Simulation summary

DFT (r2SCAN) predicts that Ba2Rh3Sn in R-3m has a color coordinate L* of 77, a CIE 1976 a* coordinate of 2, a colour coordinate b* of 8 and a CIELAB chroma C* of 8. DFT (r2SCAN) predicts that Sc2Pt2Ag in P4/mbm has a Re(ε) at 633 nm of -7.5 and an imaginary part of the dielectric function at 633 nm of 11.